First-principles data

Crystal	Space group	Case	Method	Remark	Surface energy [J/m²]
MnNi3Zn2	P-3m1	(10-10) surface, 3.5 Å film	HSE12	doubtful: it includes the strain energy of another functional's geometry	1.81